First-principles data

* bare (0001) face of beta-Si3N4, surface Si atom (bonded to 3 N, and to N of the adsorbate; 0.2 Å below the adsorbate-free surface's top heavy atom; one of 3 alike) beside intact adsorbed Zr(NMe2)4, adsorbed at an areal density of 0.67/nm²: HSE06 ΔSCF on r2SCAN+rVV10 geometries (remark: its lab check passed, but had no case like this; the surface is metastable, as it has a lower form; partly dissociated, with a bond stretched by over 18%) core-level Si 2p3/2 binding energy (from the vacuum level of the adsorbate-free surface, calibrated to one measured line) 107.09 eV, core-level Si 2p3/2 binding-energy shift (relative to the substrate's own line) 0.28 eV
* bare C54-TiSi2(001), surface Si atom (bonded to 4 Ti and Si, and to Ti of the adsorbate; level with the adsorbate-free surface's top heavy atom; one of 2 alike) beside intact adsorbed Ti(OiPr)4, coverage 0.64 per nm²: r2SCAN ΔSCF on r2SCAN+rVV10 geometries (remark: its lab check passed, but had no case like this; the thin slab distorts; the surface is metastable, as it has a lower form) core-level Si 2p3/2 binding energy (from the Fermi level, calibrated to one measured line) 98.89 eV, core-level Si 2p3/2 binding-energy shift (relative to the substrate's own line) -0.08 eV, initial-state part of the Si 2p3/2 shift (relative to the substrate's own line) 0.03 eV, final-state (screening) part of the Si 2p3/2 shift (relative to the substrate's own line) -0.11 eV
* Si(100)-(2×1) with two Cl atoms per dimer, one at each end, surface Si atom (bonded to 3 Si, and to Si of the adsorbate; 1.9 Å below the adsorbate-free surface's top heavy atom) beside reacted SiH2 (turned into ClH2Si (with Cl from the slab, on Si)), adsorbed at an areal density of 0.85/nm²: PBEsol ΔSCF on r2SCAN+rVV10 geometries (remark: its lab check passed, but had no case like this; other products may be lower) core-level Si 2p3/2 binding energy (from the vacuum level of the adsorbate-free surface, calibrated to one measured line) 105.03 eV, core-level Si 2p3/2 binding-energy shift (relative to the substrate's own line) 0.02 eV
* hydroxylated monoclinic HfO2(-111) surface (2.3 terminal OH/nm², 2.3 bridging OH/nm²), Si atom (bonded to F and 3 C) of intact adsorbed SiMe3F, adsorbed at an areal density of 0.76/nm²: r2SCAN ΔSCF on r2SCAN+rVV10 geometries (remark: its lab check passed, but had no case like this; at best metastable, as a reacted form is lower) core-level Si 2p3/2 binding energy (from the vacuum level of the adsorbate-free surface, calibrated to one measured line) 107.10 eV
* pristine TiN (100) facet, Si atom (bonded to 2 C and 2 Cl, and to N of the surface) of intact adsorbed SiMe2Cl2, adsorbed at an areal density of 0.86/nm²: r2SCAN ΔSCF on r2SCAN+rVV10 geometries (remark: its lab check passed, but had no case like this; partly dissociated, with a bond stretched by over 18%; at best metastable, as a reacted form is lower) core-level Si 2p3/2 binding energy (from the Fermi level, calibrated to one measured line) 102.21 eV
* Cl-terminated Si0.5Ge0.5(100)-(2×1) (one Cl per dimer atom), surface Si atom (bonded to Si and 2 Ge, and to O of the adsorbate; 4.6 Å below the adsorbate-free surface's top heavy atom) beside reacted O3 (split into 2 × O (on Si) and O (on Ge and Si)), adsorbed at an areal density of 0.82/nm²: r2SCAN ΔSCF on r2SCAN+rVV10 geometries (remark: one random arrangement of the alloy; other products may be lower) core-level Si 2p3/2 binding energy (from the vacuum level of the adsorbate-free surface, calibrated to one measured line) 106.19 eV, core-level Si 2p3/2 binding-energy shift (relative to the substrate's own line) 0.88 eV, initial-state part of the Si 2p3/2 shift (relative to the substrate's own line) 0.55 eV, final-state (screening) part of the Si 2p3/2 shift (relative to the substrate's own line) 0.33 eV